DFT results

According to transition-state theory on rev-vdW-DF2//r²SCAN+rVV10 (no better than guessing on published processes), the initial uptake of RuO4 after the inhibitor trimethoxy(phenyl)silane (100 Pa; a full layer wherever it stays) on bare Cu(111) surface relative to amorphous SiO<sub>2</sub> with 4.1 OH nm⁻² (precursor supplied at 10 Pa) (remark: this method missed its lab check on sticking probabilities; first steps on ideal surfaces, not a film's selectivity; one patch of a glass that a learned potential made; the limits are for a further step that takes 1 s or no time; the slab has a lower form; this approach missed its lab check on selectivity; uptake on Cu(111) may be too high) has a lower bound on log10(r<sub>uptake</sub> on Cu(111) / r<sub>uptake</sub> on SiO<sub>2</sub>) at 150 °C of 12.2, a lower bound on log10(r<sub>uptake</sub> on Cu(111) / r<sub>uptake</sub> on SiO<sub>2</sub>) at 250 °C of 10.7, a lower bound on log10(r<sub>uptake</sub> on Cu(111) / r<sub>uptake</sub> on SiO<sub>2</sub>) at 350 °C of 9.6, an upper estimate of log10 of the uptake rate on Cu(111) relative to SiO<sub>2</sub> at 150 °C of 24.7, an upper estimate of log10 of the uptake rate on Cu(111) relative to SiO<sub>2</sub> at 250 °C of 23.1 and an upper estimate of log10 of the uptake rate on Cu(111) relative to SiO<sub>2</sub> at 350 °C of 21.9.